With r²SCAN, we obtain for SrCo2As2 (space group I4/mmm) a Co quadrupolar coupling constant CQ (absolute value) of 15.3 MHz, a highest pure quadrupole resonance frequency of cobalt of 3.01 MHz, a Vzz at the As nucleus of 2.32 ×10²¹ V/m², a quadrupole asymmetry parameter for arsenic of 0.31, an As quadrupolar coupling constant CQ (absolute value) of 17.4 MHz and a highest pure quadrupole resonance frequency of arsenic of 8.86 MHz.